Simulation summary

1. Mg6GaSn5 (P2/m): r2SCAN elastic constant (C44) 7.0 GPa, elastic constant (C55) 23.5 GPa, elastic constant (C66) 7.9 GPa, elastic constant (C15) 8.7 GPa, elastic constant (C25) -4.2 GPa, elastic constant (C35) 1.7 GPa
2. La6CO2N3 (C2/m): r2SCAN elastic constant (C11) 210 GPa, elastic constant (C12) 78.7 GPa, elastic constant (C13) 80.8 GPa, elastic constant (C22) 212 GPa, elastic constant (C23) 81.3 GPa, elastic constant (C33) 215 GPa
3. MoRh2Pt (Amm2): r2SCAN elastic constant (C44) 131 GPa, elastic constant (C55) 98.1 GPa, elastic constant (C66) 95.6 GPa
4. MgRuZn (Imma): r2SCAN elastic constant (C44) 68.1 GPa, elastic constant (C55) 78.1 GPa, elastic constant (C66) 43.0 GPa